DFT results

HSE06 gives the (Ti_{Al} + Zr_{Al}) complex in aluminum nitride (AlN) (q = +1, S = 1/2, approximate Cs symmetry) a N↑ − N↓ summed over all Al atoms of 0.05 electrons, a N↑ − N↓ summed over all N atoms of 0.10 electrons, a N↑ − N↓ summed over all Ti atoms of 0.81 electrons and a N↑ − N↓ summed over all Zr atoms of 0.04 electrons.
HSE06 gives La on Al's site next to Mg on Al's site in alpha-Al2O3 (R-3c) (charge 0, spin 1/2, about C1 symmetry) a N↑ − N↓ summed over all Al atoms of -0.01 electrons, a N↑ − N↓ summed over all La atoms of 0.03 electrons, a N↑ − N↓ summed over all Mg atoms of 0.00 electrons and a N↑ − N↓ summed over all O atoms of 0.98 electrons.